Computed values

According to GGA-PBEsol, layered hexagonal (held flat) AlN with Be on 8.33% of the cation sites and Ge on 8.33% of the cation sites (stress-free, one quasi-random Al40Be4Ge4N48 cell) (remark: not checked against measurements) has a relative energy (wurtzite phase = 0) of 224.4 meV per formula unit.
According to DFT-LDA, gallium and lanthanum co-doped AlN, rocksalt phase, at 4.17% and 4.17% of the cation sites, respectively (zero stress, one Al44Ga2La2N48 special quasirandom structure (SQS)) (remark: the same calculation in r2SCAN+rVV10 missed its lab check) has a relative energy (wurtzite phase = 0) of 329.8 meV per formula unit.
According to DFT-LDA, In-Lu codoped zincblende AlN with 4.17% and 4.17% of the cations replaced, respectively (zero stress, one Al44In2Lu2N48 special quasirandom structure (SQS)) (remark: not checked against measurements) has a relative energy (wurtzite phase = 0) of 46.4 meV per formula unit.
At the GGA-PBEsol level, zinc blende AlN with Be on 8.33% of the cation sites and Zr on 8.33% of the cation sites (stress-free, one quasi-random Al40Be4Zr4N48 cell) (remark: not checked against measurements) shows a relative energy (wurtzite phase = 0) of 42.7 meV per formula unit.
According to GGA-PBEsol, Zn-W codoped zincblende GaN with 37.5% and 12.5% of the cations replaced, respectively (zero stress, one Ga24Zn18W6N48 special quasirandom structure (SQS)) (remark: not checked against measurements; a structure has almost no gap, so the k-mesh may be too coarse) has a relative energy (wurtzite phase = 0) of -51.6 meV per formula unit.
At the r²SCAN level, layered hexagonal (held flat) ZnO with Co on 16.7% of the cation sites (stress-free, one quasi-random Zn40Co8O48 cell) (remark: not checked against measurements; a structure has almost no gap, so the k-mesh may be too coarse) shows a relative energy (wurtzite phase = 0) of 122.6 meV per formula unit.
At the GGA-PBEsol level, ZnS, layered hexagonal, buckling suppressed by constraint, Cd dopant on 25% of cation sites (zero stress, one Zn36Cd12S48 special quasirandom structure (SQS)) (remark: not checked against measurements) shows a relative energy (wurtzite phase = 0) of 300.3 meV per formula unit.
At the r²SCAN level, Ca-Sn codoped zincblende AlN with 8.33% and 8.33% of the cations replaced, respectively (zero stress, one Al40Ca4Sn4N48 special quasirandom structure (SQS)) (remark: not checked against measurements) shows a relative energy (wurtzite phase = 0) of 37.0 meV per formula unit.
At the DFT-LDA level, lithium and aluminum co-doped ZnO, rocksalt phase, at 16.7% and 16.7% of the cation sites, respectively (zero stress, one Zn32Li8Al8O48 special quasirandom structure (SQS)) (remark: the same calculation in r2SCAN+rVV10 missed its lab check) shows a relative energy (wurtzite phase = 0) of 48.2 meV per formula unit.
According to HSE06 on r2SCAN+rVV10 geometries, calcium-doped ZnS, rocksalt phase, doping level 41.7% of cation sites (zero stress, one Zn28Ca20S48 special quasirandom structure (SQS)) (remark: the same calculation in r2SCAN+rVV10 missed its lab check) has a relative energy (wurtzite phase = 0) of 105.9 meV per formula unit.
According to r2SCAN+rVV10, lithium and tantalum co-doped GaN, rocksalt phase, at 12.5% and 12.5% of the cation sites, respectively (zero stress, one Ga36Li6Ta6N48 special quasirandom structure (SQS)) (remark: this method missed its lab check) has a relative energy (wurtzite phase = 0) of 372.5 meV per formula unit.
At the GGA-PBEsol level, zincblende ZnO with 8.33% Ga and 4.17% charge-compensating vacancies on the cation sublattice (zero stress, one Zn42Ga4O48 special quasirandom structure (SQS)) (remark: not checked against measurements) shows a relative energy (wurtzite phase = 0) of 17.6 meV per formula unit.